First-principles data

At the r²SCAN level, CaMgZn17 [R3m] shows a wavelength (dip in reflectance) of 720 nm and a reflectance (dip in reflectance) of 72 %.
At the r²SCAN level, CaMgPtIn [Amm2] shows a wavelength (dip in reflectance) of 520 nm and a reflectance (dip in reflectance) of 46 %.
At the r²SCAN level, ScFePd6 [Fm-3m] shows a wavelength (dip in reflectance) of 720 nm and a reflectance (dip in reflectance) of 55 %.
At the r²SCAN level, YRhAgIn [F-43m] shows a wavelength (dip in reflectance) of 400 nm and a reflectance (dip in reflectance) of 32 %.
At the r²SCAN level, BaYCuSi3 [Fmmm] shows a wavelength (dip in reflectance) of 580 nm and a reflectance (dip in reflectance) of 42 %.
At the r²SCAN level, TaCoRu2 [P4/mmm] shows a wavelength (dip in reflectance) of 650 nm and a reflectance (dip in reflectance) of 58 %.
At the r²SCAN level, CaPdAgGe2 [I-4m2] shows a wavelength (dip in reflectance) of 500 nm and a reflectance (dip in reflectance) of 35 %.
At the r²SCAN level, Cs2PbF5 [Immm] shows a wavelength (dip in reflectance) of 570 nm and a reflectance (dip in reflectance) of 4 %.
At the r²SCAN level, CaNi4AsP2 [P4/mmm] shows a wavelength (dip in reflectance) of 570 nm and a reflectance (dip in reflectance) of 38 %.
At the r²SCAN level, GaAl2Ge [R3m] shows a wavelength (dip in reflectance) of 500 nm and a reflectance (dip in reflectance) of 62 %.
At the r²SCAN level, BiInO2 [P63/mmc] shows a wavelength (dip in reflectance) of 560 nm and a reflectance (dip in reflectance) of 29 %.
At the r²SCAN level, Sc3PdO [Cmcm] shows a wavelength (dip in reflectance) of 390 nm and a reflectance (dip in reflectance) of 26 %.
At the r²SCAN level, Y3Zn2Ge4 [C2/m] shows a wavelength (dip in reflectance) of 460 nm and a reflectance (dip in reflectance) of 51 %.
At the r²SCAN level, ordered Mg0.8Zn0.2Ag [P4/mmm] shows a wavelength (dip in reflectance) of 650 nm and a reflectance (dip in reflectance) of 61 %.
According to r2SCAN+rVV10, Y6Bi5Sb [C2/m] has a wavelength (dip in reflectance) of 400 nm and a reflectance (dip in reflectance) of 40 %.
According to r²SCAN, TaFeNiAl [F-43m] has a wavelength (dip in reflectance) of 530 nm and a reflectance (dip in reflectance) of 45 %.
According to r²SCAN, Ca3Ga3Al [C2/m] has a wavelength (dip in reflectance) of 460 nm and a reflectance (dip in reflectance) of 51 %.
At the r2SCAN+rVV10 level, Ag2HgGeTe2S2 [Fmm2] shows a wavelength (dip in reflectance) of 390 nm and a reflectance (dip in reflectance) of 28 %.
According to r2SCAN+rVV10, CdGa4Bi4S [R3m] has a wavelength (dip in reflectance) of 510 nm and a reflectance (dip in reflectance) of 36 %.
At the r²SCAN level, La3Tl5 [Cmcm] shows a wavelength (dip in reflectance) of 400 nm and a reflectance (dip in reflectance) of 46 %.
At the r²SCAN level, Y3Mg3IrPd2 [P-62m] shows a wavelength (dip in reflectance) of 480 nm and a reflectance (dip in reflectance) of 43 %.
At the r²SCAN level, Sc5PdCu4 [P4/mmm] shows a wavelength (dip in reflectance) of 460 nm and a reflectance (dip in reflectance) of 26 %.
According to r2SCAN+rVV10, CaLaY2As4 [P2/m] has a wavelength (dip in reflectance) of 390 nm and a reflectance (dip in reflectance) of 25 %.
According to r²SCAN, V6CrFe2 [P-3m1] has a wavelength (dip in reflectance) of 440 nm and a reflectance (dip in reflectance) of 57 %.